Calculated properties

β-Si$_{3}$N$_{4}$(0001) with respective NH$_{2}$ and NH surface densities of 6.0 and 6.0 nm⁻², reaction N-H* + BMe3 → N-BMe2* + CH4 (first ligand exchange), A$_{cell}$ = 1.50 nm² by r2SCAN+rVV10 (remark: charges from the smooth valence density) -> QTAIM charge on the reacting N atom at the transition state -1.88 e, QTAIM charge on the reacting H atom at the transition state 0.33 e, QTAIM charge on the reacting B atom at the transition state 2.03 e, QTAIM charge on the reacting C atom at the transition state -0.48 e
CO on OH/H-terminated AlN(10$\bar{1}$0), one OH per top Al and one H per top N, associative (non-dissociative) adsorption at 1.08 nm⁻² by r2SCAN+rVV10 (remark: the surface is metastable, as it has a lower form) -> deformation energy of the surface 0.01 eV, adsorbate deformation energy 0.00 eV, interaction energy between the distorted adsorbate and distorted surface -0.21 eV, ΔE$_{c}$,nl on adsorption (nonlocal dispersion term) -0.11 eV, ΔE$_{ZPE}$ on adsorption 0.02 eV, maximum harmonic frequency of the adsorbate 2191 cm^-1
CH$_{3}$N(CH$_{3}$)CH$_{2}$CHCH$_{2}$ adsorbate on Al/Cu-terminated θ-phase CuAl$_{2}$(101) by rev-vdW-DF2 -> zero-point energy change on adsorption (ΔZPE) 0.04 eV, total net Bader charge summed over the adsorbate atoms -0.95 e, adsorbate-induced work function change, one adsorbate per 1.41 nm² -0.86 eV, maximum harmonic vibrational wavenumber of the adsorbate 3031 cm^-1
parallel-stacked MoSi$_{2}$N$_{4}$ bilayer on the sliding path from AbBcBbA BcCaCcB to AbBcBbA CaAbAaC stacking, 1 GPa out-of-plane compression, bottom-to-top site notation, anions capitalized by optB86b-vdW (remark: the same calculation in r2SCAN+rVV10 missed its lab check) -> width of a shear domain wall in the Frenkel–Kontorova model 6.36 nm
baddeleyite-type HfO$_{2}$, C–W defect pair (C$_{O}$–W$_{Hf}$), charge +2, on the O site with 3 Hf at 2.04 to 2.14 Å, atom: C with 1 O at 1.48 Å, 1 W at 1.88 Å and 1 Hf at 2.33 Å, part of the defect by r2SCAN ΔSCF (remark: such values missed their lab check) -> C 1s binding energy minus that of interstitial carbon in charge state +4 -7.75 eV, C 1s BE shift due to initial-state effects, relative to the C_i defect at q = +4 -6.29 eV, final-state contribution to the C 1s core-level shift relative to interstitial C in charge state +4 -1.46 eV
gaseous HNO3, name: nitric acid by binary-encounter-Bethe (BEB) theory on G0W0 levels//ωB97X-D3(BJ) (remark: not checked against measurements) -> total electron ionization cross section at 200 eV 5.59 Å², total electron ionization cross section at 500 eV 3.58 Å², total electron ionization cross section at 1000 eV 2.25 Å²
freestanding (001)-oriented tetragonal Hf$_{0.5}$Zr$_{0.5}$O$_{2}$ (P42/nmc) thin film with a thickness of 6 cation layers, orientation given in the axes of a 3.6 × 3.6 × 5.2 Å cell, Hf planes alternating with Zr planes, 4 H$_{2}$O per surface, in-plane cell area 26 Å² by r2SCAN+rVV10 (remark: not checked against measurements; it may have no barrier to the lower form; some molecules are loosely bound and turn easily; sensitive to the arrangement of H; only metastable) -> mean cation–anion bond length in cation layer 1 (numbered from the higher-vacuum-level side) 2.153 Å, mean cation–anion bond length in cation layer 2 (numbered from the higher-vacuum-level side) 2.150 Å, mean cation–anion bond length in cation layer 3 (numbered from the higher-vacuum-level side) 2.150 Å, mean cation–anion bond length in cation layer 4 (numbered from the higher-vacuum-level side) 2.150 Å, mean cation–anion bond length in cation layer 5 (numbered from the higher-vacuum-level side) 2.150 Å, mean cation–anion bond length in cation layer 6 (numbered from the higher-vacuum-level side) 2.155 Å
bilayer of GaSe-type Ga2SSe (S-Ga-Ga-Se from the bottom) on ZrS2 in AbC AccA stacking, site letters run upward, cations lowercase and anions uppercase, layers constrained to equal in-plane lattice constants by rev-vdW-DF2 (remark: not checked against measurements) -> dipole potential step (upper vacuum relative to lower vacuum) 288.9 mV, rigid-layer shear mode frequency 17.1 cm^-1, rigid-layer compressional mode frequency 34.9 cm^-1
a bilayer of GaSe-type GaInS2 (S-In-Ga-S from the bottom) on HfSe2 in AbC BaaB stacking, sites lettered from the bottom, anions in capitals, strained to a common lattice by rev-vdW-DF2 (remark: not checked against measurements) -> valence band maximum with respect to the top-surface vacuum level -5.418 eV, CBM energy referenced to the top-surface vacuum level -4.939 eV
single interstitial La atom in a-TiN, relaxed from the largest voids, site-averaged by RPBE on r2SCAN geometries (remark: not checked against measurements; a learned potential made the glass; an estimate, as the glass settled further at some sites) -> solution energy with bulk lanthanum as the reference state 0.81 eV
SiHCl(OH)$_{2}$ + H$_{2}$O → SiH(OH)$_{3}$ + HCl (gas-phase protonolysis) by transition-state theory with Eckart tunneling on PW6B95-D3(BJ)//ωB97X-D3(BJ) (remark: the same calculation in ωB97M-V missed its lab check on rates) -> log10 k at 100 °C (high-pressure limit, k in cm³ molecule⁻¹ s⁻¹) -22.9, log10 k at 200 °C (high-pressure limit, k in cm³ molecule⁻¹ s⁻¹) -21.1, log10 k at 300 °C (high-pressure limit, k in cm³ molecule⁻¹ s⁻¹) -19.9, log10 k at 400 °C (high-pressure limit, k in cm³ molecule⁻¹ s⁻¹) -19.0
diamond-cubic Ge (Fd-3m), Pd on Ge's site, net spin 1 μB at charge +1 and 0 μB at charge 0 by HISS (remark: the spin is unsure; such values missed their lab check) -> Franck–Condon shift d$_{FC}$ in charge state +1, from the geometry of charge state 0 0.12 eV, S$_{HR}$ in charge state +1, from the geometry of charge state 0 11, effective mode energy in charge state +1, one-dimensional +1/0 configuration coordinate 11 meV, Franck–Condon shift d$_{FC}$ in charge state 0, from the geometry of charge state +1 0.13 eV, S$_{HR}$ in charge state 0, from the geometry of charge state +1 11, effective mode energy in charge state 0, one-dimensional +1/0 configuration coordinate 12 meV
the gas-phase reaction MoH2Cp2 + SiCl(OSiH3)3 → MoH2CpCl + Si(OSiH3)3(cyclo[CHCHCHCHCH]), second reactant: a molecular model of a chloride; surface modeled: silica by transition-state theory with Eckart tunneling on ωB97M-V//ωB97X-D3(BJ) (remark: not checked against measurements) -> log10 k at 100 °C (high-pressure limit, k in cm³ molecule⁻¹ s⁻¹) -44.6, log10 k at 200 °C (high-pressure limit, k in cm³ molecule⁻¹ s⁻¹) -38.9, log10 k at 300 °C (high-pressure limit, k in cm³ molecule⁻¹ s⁻¹) -35.0, log10 k at 400 °C (high-pressure limit, k in cm³ molecule⁻¹ s⁻¹) -32.3
amorphous ternary oxide containing indium and gallium in a mole ratio of 2 to 1, In atom (bonded to 4 O; 3.41 Å from the defect) at interstitial H (charge -1; as H on metal; nearest metals In at 1.7 Å, Ga at 2.6 Å, In at 2.8 Å, In at 3.0 Å and In at 3.4 Å) by HSE06 on r2SCAN geometries (remark: such values missed their lab check, which had only other elements; a learned potential made the glass; usually not the lowest form at this charge; includes a lasting rearrangement of the glass) -> C_Q(¹¹⁵In) -201 MHz
outward diffusion of boron at the ferromagnetic Ni(111) surface, 2.1 B atoms/nm², from the most stable subsurface site within 2.15 Å of the surface to the most stable surface site by r2SCAN+rVV10 on rescaled rev-vdW-DF2 geometries (remark: not checked against measurements) -> E$_{a}$ (overall, without ZPE) 1.46 eV
clean GaAs(110), gain peak (mostly the symmetric C-H stretch of CH3 bonded to Si) in the infrared difference spectrum (after less before, reacting groups only, field normal to the surface, 20 cm-1 line width) of the step SiMe3(NMe2) → SiMe3* + NMe2*, 1.4 nm² per periodic cell by r2SCAN+rVV10 (remark: the product may have lower forms) -> harm. freq. 3010 cm^-1
(001)-oriented polar orthorhombic HfO$_{2}$ (space group Pca2_1) between short-circuited (110)-oriented molybdenum electrodes, 8 cation planes thick, bcc Mo strained to fit the film, abrupt single-domain model, polarization counted from cubic fluorite, with 1/2 H added for each outermost cation at its top interface, at the top electrode by r2SCAN+rVV10 (remark: this method missed its lab check; includes any change in the interface's bonding) -> ferroelectric modulation of the electron barrier height (polarisation away from minus towards the electrode) -0.43 eV, effective screening length λ$_{eff}$ -0.032 Å
amorphous Al2O3 on amorphous InGa3Zn2O8, Ga vacancy with added H (charge 0; 1.5 Å into the amorphous InGa3Zn2O8 from the interface; nearest its centre are O at 1.0 Å, Zn at 1.2 Å and H at 1.7 Å) in a stack by PBEsol on HSE06 geometries (remark: atoms' shifts narrowly missed their lab check; one small model of the interface; includes a wider rearrangement of the stack; atoms move off their sites) -> change in initial-state O 1s binding energy caused by the defect at one atom 1.0 Å from its centre 0.41 eV, change in initial-state Zn 2p binding energy caused by the defect at one atom 1.2 Å from its centre -0.46 eV, change in initial-state O 1s binding energy caused by the defect at one atom 2.3 Å from its centre -0.45 eV, change in initial-state Ga 2p binding energy caused by the defect at one atom 2.6 Å from its centre 0.15 eV, change in initial-state O 1s binding energy caused by the defect at one atom 2.6 Å from its centre 2.26 eV, change in initial-state O 1s binding energy caused by the defect at one atom 2.9 Å from its centre -0.12 eV
(001)-oriented polar orthorhombic Hf$_{0.5}$Zr$_{0.5}$O$_{2}$ (space group Pca2_1) between short-circuited (110)-oriented tungsten electrodes, 8 cation planes thick, ordered alloy, bcc W strained to fit the film, abrupt single-domain model, polarization counted from cubic fluorite, with Nb in place of all the outermost cations and 1/2 O added for each outermost cation at its top interface, polarized toward the top interface by LDA on r2SCAN+rVV10 geometries (remark: not checked against measurements) -> out-of-plane electric field in the film (negative when opposite to the polarization) 0.8 MV/cm
a-InGaZnO (In:Ga:Zn = 1:1:4), In atom (bonded to 6 O; 2.13 Å from the defect) at an O vacancy with one H 4.2 Å away (charge -1; as H on metal; the missing O was bonded to 4 Zn; the metals nearest to the vacant site are Zn at 1.5 Å, Zn at 1.7 Å, In at 2.1 Å, Zn at 2.7 Å and Zn at 3.3 Å) by r2SCAN (remark: not checked against measurements; a learned potential made the glass; it may ionize in a larger cell; metals trap two of the electrons, and in HSE06 such forms are almost never as stable as charge +1; without the cell's charged background, about 0.2 eV higher per unit of positive charge; with the core hole its sign may differ) -> initial-state In 1s core-level binding energy shift relative to the In average in the defect-free film 0.16 eV, ΔE$_{B}$(In 1s, initial state) with respect to the same site in the defect-free cell -0.11 eV
reaction MoO(acac)2(OH)* → MoO2(acac)2* + H* on Mo(111), acac: acetylacetonate by RPBE//rev-vdW-DF2 (remark: close to its periodic image, so may depend on the cell's size; the barrier may be far too high, as the path may not begin at the reactant's lowest pose) -> E$_{TS}$ − E$_{IS}$, with the adsorbed reactant as initial state 1.31 eV
tetragonal rutile SnO$_{2}$, Au at the Sn position (Au$_{Sn}$), charge state +1 by r2SCAN + T-matrix (remark: not checked against measurements; the defect's scattering is probably a little low; a charged defect's resonance can depend on the cell's size) -> lowest resonance frequency in phonon scattering from the phase shifts, including broad resonances 4.1 THz
AlN:Mg,Zr (8.33 and 8.33 cat%, respectively), layered hexagonal structure with the layers fixed flat, in-plane cell vectors of the wurtzite phase's (0001) plane scaled by +3% biaxial strain, one special quasi-random Al$_{40}$Mg$_{4}$Zr$_{4}$N$_{48}$ cell by HSE06 on r2SCAN+rVV10 geometries (remark: not checked against measurements) -> total energy relative to the wurtzite-structure film 133.7 meV per formula unit
W$_{2}$C (P$\bar{3}$1m), vacancy-mediated migration of Cr, on the W sublattice, in a pair with one W vacancy by PBEsol on r2SCAN geometries -> Cr magnetic moment at the saddle point 0 μ_B
chlorinated alpha-Al$_{2}$O$_{3}$ (0001) with 5.1 terminal Cl per nm² plus 5.1 bridging OH per nm², surface O atom (bonded to 3 Al, and to Zn of the adsorbate; 2.7 Å below the adsorbate-free surface's top heavy atom; one of 2 alike) beside the adsorbed product of the step O-H* + ZnEt2 → O-ZnEt* + C2H6, coverage 0.73 × 10¹⁴ cm⁻² by r2SCAN on r2SCAN+rVV10 geometries (remark: the product may have lower forms) -> ground-state Bader charge of O -1.62 e, O Bader charge (core-hole state, incl. hole charge) -0.95 e, initial-state O 1s CLS range over like atoms (max − min) 0.11 eV
pristine InP(110), etch step *PH + HCl(g) → Cl (on 1 In) + *PH-H (HCl splitting its H-Cl bond; once the site has reacted with 1 HCl), A$_{cell}$ = 1.47 nm² by r2SCAN+rVV10 (remark: not checked against measurements; a barrierless path may exist) -> activation energy from the adsorbed state 0.84 eV, saddle-point energy relative to the separated-reactant asymptote -0.05 eV, reverse barrier 0.51 eV
the reaction Si3H8* → SiH3SiHSiH3* + H* on Si-terminated tetragonal MoSi2(112) precovered with 3.6 (Cp) per nm², 1.65 nm² cell by RPBE//rev-vdW-DF2 (remark: the layer rearranges into a higher form than its reference, and a lower one may exist; the barrier may be too high, as the path starts above the reactants' lowest state; the search may have missed a lower arrangement of the layer) -> E$_{TS}$ − E(separately adsorbed products) 1.09 eV
ordered ZnSe$_{0.25}$S$_{0.75}$ (P$\bar{4}$3m), Sn at the S position (Sn$_{S}$), alloy with an ordered atomic arrangement by r2SCAN with HSE06 band edges (remark: a further charge may be stable) -> highest stable defect charge state 4 e
inverse spinel Zn$_{2}$SnO$_{4}$ (P4$_{1}$22), Ar interstitial (Ar$_{i}$) by r2SCAN with HSE06 band edges (remark: the carriers may be the host's own; a lower state may be missing; the guest may have taken a host atom's site) -> ZPL energy for hole capture by the +1 charge state 1.69 eV
amorphous ternary oxide containing gallium and zinc in a mole ratio of 2 to 1, O atom (bonded to 1 Ga and 2 Zn; 3.48 Å from the defect) (the lower in coupling of 2 such) at interstitial H (charge -1; as a hydroxyl; nearest metals Zn at 2.3 Å, Ga at 2.4 Å, Ga at 2.5 Å, Ga at 2.7 Å and Ga at 2.8 Å) by r2SCAN (remark: such values missed their lab check; a learned potential made the glass; metals trap two of the electrons; includes a lasting rearrangement of the glass) -> ¹⁷O quadrupole coupling C_Q (eQV_zz/h) 3.68 MHz, η$_{Q}$ 0.35
H–Si(100)(2×1) with one Si–H bond per dimer atom, Cl atom (bonded to Mo; Cl-Mo 2.27 Å) of intact adsorbed MoOCl4, coverage 0.85 × 10¹⁴ cm⁻² by HSE06 ΔSCF on r2SCAN+rVV10 geometries (remark: its lab check passed, but had no case like this; partly dissociated, with a bond stretched by over 18%; at best metastable, as a reacted form is lower; a bond of the surface opens) -> binding energy E$_{b}$ of the chlorine 2p3/2 level with respect to the vacuum level of the surface without adsorbates (calibrated to one measured line) 203.04 eV
oxygen vacancy (V_O) close to the interface between amorphous La$_{2}$O$_{3}$ and amorphous SiO$_{2}$, 2.4 Å into the amorphous La2O3 from interface 1, total charge 0, reaction: the O vacancy + H2 → 2 H on its cations by HISS (remark: one path at one site in one model; a lower spin state wasn't relaxed; not checked against measurements) -> final-state energy relative to the isolated neutral site and gas-phase H$_{2}$ -1.60 eV